Simulation summary

oxidative attack of H₂O₂ on the In–Sb bond of the In(OH)₂(H₂O)–SbH₂ cluster model of InSb in water, 3 further explicit waters, etchant at 1 mol/L, multistep oxidation | r²SCAN-D4/SMD//B3LYP-D4 (remark: this method missed its lab check; includes the metal's uptake of water; the metal may hold too few waters) | ΔG_RC relative to isolated reactants (T = 25 °C) -20.1 kJ mol⁻¹ | G_rel of the 1st TS (In–O formation with 2-fold H transfer, 25 °C, separated reactants as reference) -1.4 kJ mol⁻¹ | Gibbs free energy of the intermediate (bond intact, new non-water ligand on the metal) relative to the separated reactants at 25 °C -21.8 kJ mol⁻¹ | Gibbs free energy change from the free reactants to the second transition state (Sb–O bond forms as the In–Sb and O–O bonds break and hydrogen is transferred) at 25 °C 41.9 kJ mol⁻¹ | relative Gibbs energy of the post-reaction complex (25 °C, separated reactants as zero) -298.7 kJ mol⁻¹
the aqueous cleavage of the In-Sb bond of InCl2(H2O)-SbH2 (a cluster model of InSb) by HF, 3 further explicit waters, etchant at 1 mol/L, a path on which the metal first binds the new group | PBE0-D3(BJ)/SMD//B3LYP-D4 (remark: this method missed its lab check; includes the metal's uptake of water; the metal may hold too few waters) | ΔG_RC relative to isolated reactants (T = 25 °C) 6.0 kJ mol⁻¹ | Gibbs energy of activation Δ‡G for TS1 measured from the isolated reactants (formation of the In-F bond, 25 °C) 30.7 kJ mol⁻¹ | relative Gibbs energy of intermediate 1 (bond intact, new group other than H2O on the metal center, 25 °C, separated reactants = 0) 11.0 kJ mol⁻¹ | ΔG‡(TS2, H transfer) measured from the separated reactants at 25 °C 95.5 kJ mol⁻¹ | relative free energy of the bond-intact second intermediate bearing a new non-aqua ligand on the metal (25 °C, sum of isolated reactants set to zero) 63.8 kJ mol⁻¹ | relative Gibbs energy of the post-reaction complex (25 °C, separated reactants as zero) 62.0 kJ mol⁻¹
the aqueous cleavage of the Ti-O bond of Ti(OH)2F-OTi(OH)3 (a cluster model of TiO2) by water, 3 further explicit waters, in pure water, hydrolysis | r²SCAN-D4/SMD//B3LYP-D4 (remark: this method missed its lab check; includes the metal's uptake of water; the metal may hold too few waters; forms with a further bridge, which can be much lower, were left out) | ΔG_RC relative to isolated reactants (T = 25 °C) -12.3 kJ mol⁻¹ | relative Gibbs free energy of the Ti–O cleavage TS at 25 °C (separated reactants = 0) 30.2 kJ mol⁻¹ | relative Gibbs energy of the post-reaction complex (25 °C, separated reactants as zero) 20.6 kJ mol⁻¹
aqueous reaction in which H₂O₂ oxidizes GeH₃-H at its Ge–H bond, 3 further explicit waters, etchant at 1 mol/L, one-step oxidation | ωB97M-V/C-PCM//B3LYP-D4 (remark: this method missed its lab check) | ΔG_RC relative to isolated reactants (T = 25 °C) 35.1 kJ mol⁻¹ | relative Gibbs energy of the post-reaction complex (25 °C, separated reactants as zero) -339.7 kJ mol⁻¹
cleavage of the Si–Si bond in the Si cluster model Si(SiH₃)₂(OH)-SiH₃ by aqueous NH₂O⁻, 3 further explicit waters, etchant at 1 mol/L, associative path | r²SCAN-D4/SMD//B3LYP-D4 (remark: this method missed its lab check) | ΔG_RC relative to isolated reactants (T = 25 °C) -25.0 kJ mol⁻¹ | G(TS1) − G(separated reactants) for Si–O bond formation with H transfer at 25 °C 11.2 kJ mol⁻¹ | relative free energy ΔG of the adduct IM1 at 25 °C (separated reactants taken as zero) -4.0 kJ mol⁻¹ | relative Gibbs energy of TS2 (Si-Si cleavage, 25 °C, separated reactants = 0) 27.0 kJ mol⁻¹ | ΔG of the second intermediate vs. separated reactants (bond broken, new group bound to the center, 25 °C) 9.6 kJ mol⁻¹ | ΔG(TS3, H transfer) vs. separated reactants at 25 °C 2.9 kJ mol⁻¹
acid hydrolysis of the Si–F bond in Si(SiH₃)₃–F (a cluster model of halogen-etched silicon) by H₃O⁺ in aqueous solution, no further explicit waters, etchant at 1 mol/L, direct path with no adduct | r²SCAN-D4/SMD//B3LYP-D4 (remark: this method missed its lab check; with so few waters the separated reactants lie too high, so the etchant seems too reactive) | ΔG_RC relative to isolated reactants (T = 25 °C) 20.7 kJ mol⁻¹ | free-energy barrier from the separated reactants for Si–O bond formation and Si–F bond cleavage with hydrogen transfer at 25 °C 185.8 kJ mol⁻¹ | relative Gibbs energy of the post-reaction complex (25 °C, separated reactants as zero) 74.5 kJ mol⁻¹
Si–Sn bond cleavage in SiH₃-SnH₃ (a cluster model of SiGeSn) by HF₂⁻ in aqueous solution, 3 further explicit waters, etchant at 1 mol/L, associative path | r²SCAN-D4/SMD//B3LYP-D4 (remark: this method missed its lab check) | ΔG_RC relative to isolated reactants (T = 25 °C) 29.0 kJ mol⁻¹ | Gibbs energy of activation Δ‡G for TS1 measured from the isolated reactants (formation of the Si-F bond, 25 °C) 55.3 kJ mol⁻¹ | relative free energy ΔG of the adduct IM1 at 25 °C (separated reactants taken as zero) 35.8 kJ mol⁻¹ | ΔG of the second intermediate vs. separated reactants (bond broken, new group bound to the center, 25 °C) 25.6 kJ mol⁻¹ | Gibbs free energy of intermediate 3 (bond cleaved, new group on the central atom) relative to the separated reactants at 25 °C 26.6 kJ mol⁻¹ | Gibbs free energy of the fourth transition state (H transfer) relative to the separated reactants at 25 °C 34.0 kJ mol⁻¹
aqueous cleavage of the Si-O bond of Si(OH)-O at a bridgehead of the cage Si(OSiH2O)3SiH (a cluster model of SiO2) by H3PO4, 3 further explicit waters, etchant at 1 mol/L, associative path | r²SCAN-D4/SMD//B3LYP-D4 (remark: this method missed its lab check) | ΔG_RC relative to isolated reactants (T = 25 °C) 14.6 kJ mol⁻¹ | Gibbs energy of activation Δ‡G for TS1 measured from the isolated reactants (formation of the Si-O bond, 25 °C) 58.2 kJ mol⁻¹ | Gibbs free energy of the intermediate (adduct) relative to the separated reactants at 25 °C 47.8 kJ mol⁻¹ | Gibbs free energy of TS2 (Si–O bond cleavage with H transfer) relative to the separated reactants at 25 °C 65.6 kJ mol⁻¹ | relative Gibbs energy of the post-reaction complex (25 °C, separated reactants as zero) 12.0 kJ mol⁻¹
Ge-Ge bond cleavage in GeH(GeH₃)(OH)-GeH₃ (a cluster model of germanium) by HF₂⁻ in aqueous solution, 3 further explicit waters, etchant at 1 mol/L, direct path with no adduct | ωB97M-V/SMD//B3LYP-D4 (remark: this method missed its lab check) | ΔG_RC relative to isolated reactants (T = 25 °C) 21.5 kJ mol⁻¹ | relative Gibbs free energy of TS1 (Ge-F bond making, Ge-Ge bond breaking, 25 °C, separated reactants = 0) 117.8 kJ mol⁻¹ | relative Gibbs energy ΔG of the intermediate (bond cleaved, incoming group bound to the central atom, 25 °C, separated reactants as zero) 111.8 kJ mol⁻¹ | relative Gibbs energy of TS2 (2 H transfers, 25 °C, separated reactants = 0) 124.6 kJ mol⁻¹ | relative Gibbs energy of the post-reaction complex (25 °C, separated reactants as zero) -3.1 kJ mol⁻¹
Si–O bond cleavage in Si(OH)₃-OSi(OH)₃ (a cluster model of SiO₂) by HF₂⁻ in aqueous solution, 6 further explicit waters, etchant at 1 mol/L, associative path | LC-ωPBE-D3(BJ)/SMD//B3LYP-D4 (remark: this method missed its lab check) | ΔG_RC relative to isolated reactants (T = 25 °C) -2.5 kJ mol⁻¹ | Gibbs energy of activation Δ‡G for TS1 measured from the isolated reactants (formation of the Si-F bond, 25 °C) 45.9 kJ mol⁻¹ | Gibbs free energy of the intermediate (adduct) relative to the separated reactants at 25 °C 18.6 kJ mol⁻¹ | Gibbs free energy of TS2 (Si–O bond cleavage with H transfer) relative to the separated reactants at 25 °C 37.7 kJ mol⁻¹ | relative Gibbs energy of the post-reaction complex (25 °C, separated reactants as zero) 4.9 kJ mol⁻¹
aqueous-phase oxidation of Si(OH)₂F-SiH₃ (a model cluster for silicon) by HO₂⁻ at the Si-Si bond, 3 further explicit waters, etchant at 1 mol/L, multistep oxidation | ωB97M-V/SMD//B3LYP-D4 (remark: this method missed its lab check) | ΔG_RC relative to isolated reactants (T = 25 °C) -24.3 kJ mol⁻¹ | Gibbs energy of activation Δ‡G for TS1 measured from the isolated reactants (formation of the Si-O bond, 25 °C) 1.3 kJ mol⁻¹ | Gibbs free energy of the intermediate (adduct) relative to the separated reactants at 25 °C -30.2 kJ mol⁻¹ | second transition-state free energy at 25 °C for silicon–oxygen bond formation with hydrogen transfer and cleavage of the Si–Si and O–O bonds, referenced to infinitely separated reactants 7.1 kJ mol⁻¹ | relative Gibbs energy of the post-reaction complex (25 °C, separated reactants as zero) -567.8 kJ mol⁻¹
aqueous cleavage of the Ge-O bond of GeH3-OH by H2O2 (keeping its O-O bond), 3 further explicit waters, etchant at 1 mol/L, associative path | PBE0-D3(BJ)/SMD//B3LYP-D4 (remark: this method missed its lab check) | ΔG_RC relative to isolated reactants (T = 25 °C) 17.3 kJ mol⁻¹ | G_rel of the 1st TS (Ge–O formation with 4-fold H transfer, 25 °C, separated reactants as reference) 81.1 kJ mol⁻¹ | Gibbs free energy of the intermediate (adduct) relative to the separated reactants at 25 °C 30.8 kJ mol⁻¹ | relative Gibbs energy of the post-reaction complex (25 °C, separated reactants as zero) 21.9 kJ mol⁻¹